Q: What does ωB97M-V/SMD//B3LYP-D4 with no outer waters give for [Pt(OH)6]2− in water (octahedrally coordinated, singlet spin state)?
A: The Wiberg bond order from Pt to hydroxide is 0.45.

Q: What does LAK ΔSCF on r2SCAN geometries give for an In atom (neighbours O at 2.05, 2.06, 2.14, 2.14 and 2.20 Å; nearest metal In at 3.23 Å; 2.59 Å from the defect) at an O vacancy (charge +2; the missing O was bonded to 3 In; nearest metals In at 2.1 Å, In at 2.2 Å, In at 2.6 Å, In at 2.7 Å and Zn at 3.6 Å) in In-Ga-Zn oxide (amorphous, 3:1:2 metal atomic ratio) (remark: not checked against measurements; a learned potential made the glass; without the cell's charged background, about 0.2 eV higher per unit of positive charge)?
A: The core-level In 3d binding-energy shift (relative to its element's mean in the defect-free film) is 0.46 eV.